Formula; Symmetry; Case; Theory; Remark; Magnetization M [μ_B/atom]
L11 NiCu; R-3m, no. 166; -; DFT-PBE; -; 0.06
NiAs-type chromium monotelluride; -; (10-10) slab, 7.1 Å film; DFT-PBE; -; 1.99
CsCl-type GdZn; -; (110) slab, 5.1 Å film; DFT-PBE; -; 3.87
Co2Pd; -; film with its surfaces parallel to the (110) planes, about 7 Å thick ({100} on the underlying cubic axes), with Cu for the outermost Pd; DFT-PBE; -; 1.24
FeNiB2; Amm2, no. 38; (010) slab, 5.6 Å film; DFT (LDA); -; 0.19
titanium monoselenide (TiSe); -; film with its surfaces parallel to the (100) planes, about 10 Å thick, with B for the outermost Se; vdW-DF2; -; 0.10
molybdenum ditelluride (MoTe2); Pa-3, no. 205; (001) slab, 10.1 Å film; DFT-PBE; doubtful: the cells may differ in a second way, such as a distortion that only some of them made, so their differences needn't come from the stated change; 0.40
tavorite-type FeSO4F; C2/c, no. 15; -; DFT-r2SCAN; not the ground state; 0.71